According to GGA-PBE, Lu2In2Hf3O12 (P1) has a formation enthalpy of -2.95 eV/atom.

At the r2SCAN+rVV10 level, trigonal Li2ZrI6 (P-31m) shows a net magnetization of 0.00 μB/atom.

According to r²SCAN, tetragonal LaMn4Al8 (I4/mmm) has an average volume per atom of 16.2 Å³ per atom.

According to r²SCAN, tetragonal LaIr2Al2 (P4/nmm) has a net magnetization of 0.00 μB/atom.

According to r²SCAN, orthorhombic K2Fe3Se4 (Ibam) has a calculated smallest direct band-gap energy E_g,dir of 0.55 eV.

According to r²SCAN, trigonal CaMgZnAs2 (P3m1) has a D_calc of 4.23 g/cm^3, a decomposition energy (negative if stable) of -2 meV/atom and a cohesive energy of the solid of 3.18 eV/atom.

According to r²SCAN, tetragonal NbRuPd2 (P4/mmm) has a modulus of elasticity in shear of 115 GPa and a Young's modulus (Y) of 297 GPa.

According to GGA-PBE, CaIrO3-type NaNiF3 has a calculated band gap of 1.62 eV.